Computed values

sample 1 of silicon contacted by amorphous Co0.50Si0.50 with the Si atom at site 4 of plane 2 (adjacent to 2 Co and 3 Si) replaced by Ga by a tunnelling model on HSE06 + spin-orbit coupling => log10 of the specific contact resistance in Ω cm² -9.00
C-decorated Ru (10-11) grain boundary (interstitial sites 1 and 2 occupied) by r2SCAN (VASP, on a learned potential's structure, cutoff ev: 450, mesh ang: 32, semicore: True) => E_seg per defect -0.48 eV
Σ13(134) grain boundary in tungsten with hydrogen segregated to interstitial site 2 by PET-MAD (a learned potential) => E_seg per defect -1.07 eV, interfacial energy of the grain boundary 1.63 J/m2, excess volume ΔV/A 0.339 angstrom
Σ7(123) grain boundary in Mo with S at interstitial site 1 and O substituted at the tight site in a 2-fold supercell by LDA (Quantum ESPRESSO, on a learned potential's structure, mesh ang: 32) => E_seg per defect -2.02 eV, interfacial energy of the grain boundary 0.3 J/m2